First-principles data

## cubic RhPd3 (space group Pm-3m, #221)
DFT (LDA) results
remark: doubtful: it includes the strain energy of another functional's geometry
energy of mixing from Pd and Rh in the Fm-3m structure: 74.67 meV/atom